{"compound": "hexagonal gallium nitride", "system": "interstitial W atom (W_i), charge +1, spin 1/2, about Cs symmetry, nucleus: Ga with 4 N at 1.89 to 1.98 Å and 1 W at 2.57 Å, 2.57 Å from the atom with the most spin", "method": "r2SCAN on HSE06 geometries", "⁶⁹Ga quadrupolar coupling constant CQ [MHz]": -27.3, "spin density integrated over the atom's Voronoi cell [electrons]": 0.010}